{"formula": "m-HfO2", "case": "interstitial tantalum, total magnetic moment 1 μB for q = +4 and 0 μB for q = +3", "xc": "r²SCAN", "remark": "the spin is unsure; such values missed their lab check", "relaxation energy in charge state +4, from the equilibrium geometry of charge state +3 [eV]": 0.75, "Huang-Rhys parameter for charge state +4, from the relaxed geometry of charge state +3": 17, "effective vibrational energy ħΩ of the charge +4 state along the +4/+3 configuration coordinate [meV]": 34, "relaxation energy in charge state +3, from the equilibrium geometry of charge state +4 [eV]": 0.72, "Huang-Rhys parameter for charge state +3, from the relaxed geometry of charge state +4": 17, "effective vibrational energy ħΩ of the charge +3 state along the +4/+3 configuration coordinate [meV]": 33}